Calculated properties

We ran r²SCAN on HSE06 geometries on a N-site vacancy complexed with a substitutional Zr impurity at the Al site in 2H-AlN (charge +1, spin 1/2, about Cs symmetry, nucleus: Al with 3 N at 1.86 to 1.90 Å, 3.04 Å from the atom with the most spin, mean of 2 alike) (remark: the isotropic part lacks core polarization) and found that its isotropic hyperfine parameter a for ²⁷Al is 6.72 MHz and its ²⁷Al anisotropic hyperfine constant b (A∥ = a + 2b) is 3.90 MHz.